First-principles data

| Formula | Space group | Theory | Result |
|---|---|---|---|
| Ca₂Ni₂Zn | Immm | r2SCAN | avg. Bader charge (Ca) 1.27 e; avg. Bader charge (Ni) -1.01 e; avg. Bader charge (Zn) -0.52 e |
| Ga₁₂Nd₂Pd | P4/nbm | r2SCAN | avg. Bader charge (Nd) 1.45 e; avg. Bader charge (Pd) -0.96 e; avg. Bader charge (Ga) -0.16 e |
| FrYbMnSe3 | Cmcm | r2SCAN+rVV10 | avg. Bader charge (Fr) 0.81 e; avg. Bader charge (Yb) 1.72 e; avg. Bader charge (Mn) 1.06 e; avg. Bader charge (Se) -1.20 e |
| S₂Se₄V₃ | P6̄m2 | r2SCAN+rVV10 | avg. Bader charge (V) 1.41 e; avg. Bader charge (Se) -0.67 e; avg. Bader charge (S) -0.78 e |
| Co₂HfY₂ | Immm | r2SCAN | avg. Bader charge (Y) 1.46 e; avg. Bader charge (Hf) 0.39 e; avg. Bader charge (Co) -1.66 e |
| GaO₆Sr₂Ti | Fm3̄m | r2SCAN | avg. Bader charge (Sr) 1.63 e; avg. Bader charge (Ga) 2.03 e; avg. Bader charge (Ti) 2.33 e; avg. Bader charge (O) -1.27 e |
| Bi₂CoZr₄ | I4/mcm | r2SCAN | avg. Bader charge (Zr) 1.10 e; avg. Bader charge (Co) -1.80 e; avg. Bader charge (Bi) -1.30 e |
| AlGa₄IrSc | P4/mmm | r2SCAN | avg. Bader charge (Sc) 1.42 e; avg. Bader charge (Ir) -1.45 e; avg. Bader charge (Ga) -0.03 e; avg. Bader charge (Al) 0.17 e |
| AuY₆Zn₅ | Cmmm | r2SCAN | avg. Bader charge (Y) 1.53 e; avg. Bader charge (Au) -2.12 e; avg. Bader charge (Zn) -1.42 e |
| BaRhPdSn2 | P4/nmm | r2SCAN | avg. Bader charge (Ba) 1.28 e; avg. Bader charge (Rh) -0.73 e; avg. Bader charge (Pd) -0.92 e; avg. Bader charge (Sn) 0.18 e |
| Bi₂CuNi | P3̄m1 | r2SCAN | avg. Bader charge (Ni) -0.23 e; avg. Bader charge (Cu) -0.04 e; avg. Bader charge (Bi) 0.13 e |
| P₂Y | P2₁/c | r2SCAN | avg. Bader charge (Y) 1.81 e; avg. Bader charge (P) -0.90 e |